Calculated properties

r²SCAN run on CaGe2P2 (space group R-3m) finished: volume = 20.7 Å3/atom
PET-OMAD-S (machine-learned potential) run on Mn2Hf3Si4 (space group C2/m), (001) plane strained biaxially by +2.25%, remaining dimensions unchanged finished: strain energy per atom = 17.62 meV/atom, average in-plane normal stress (+ tensile, − compressive) = 7.953 GPa
LDA run on CaAgGa3 (space group I-4m2) finished: volume = 18.8 Å3/atom
WC run on VIrCoGe (space group P4mm) finished: DOS near EF (about ±0.2 eV) = 1.328 states/eV per atom, average vF = 1.992 10⁵ m/s
r²SCAN run on In3Ga2NAs4 (space group Cm) finished: ⟨d⟩ from the N site to its 4 NNs = 2.195 Å
MS-B86bl run on Sn4P5 (space group C2/m) finished: DOS near EF (about ±0.2 eV) = 0.392 states/eV per atom
HSE06+D3(BJ) run on HfZrTaSe6 (space group R3) finished: DOS near EF (about ±0.2 eV) = 0.316 states/eV per atom
PBEsol+DMFT run on Mn3Pd4In (space group I4/mmm), at 2 GPa (remark: not the ground state) finished: largest long-lived d-shell local moment in the paramagnetic state = 3.931 μB, largest equal-time local magnetic moment of any d shell = 4.018 μB
WC run on TiFeNi2 (space group I4/mmm) finished: DOS near EF (about ±0.2 eV) = 0.617 states/eV per atom, average vF = 3.505 10⁵ m/s, electron spin polarization in an energy window around EF = -49.15 %, maximum local spin moment = 2.125 μB
r²SCAN run on CuCl2, two-dimensional (2D) nanosheet, uniaxially strained in-plane by +1.2%, normal to a shortest lattice vector finished: cell parameter a = 3.301 Å, lattice parameter b = 6.976 Å, mean nearest-neighbour distance = 2.277 Å, vertical height h between the lowest and highest atoms = 2.712 Å, smallest first-neighbour distance of chlorine = 2.277 Å, longest center-to-vertex distance in the Cl coordination polyhedron = 2.277 Å
GGA-PBEsol run on Rb2CaSnTe4 (space group I-42m) finished: lowest optical phonon frequency at Γ (imaginary shown as negative) = 44.73 1/cm
r²SCAN run on TaRhNiZn (space group I-4m2), cell parameters taken from TaRhPtZn finished: maximum local spin moment = 0.000 μB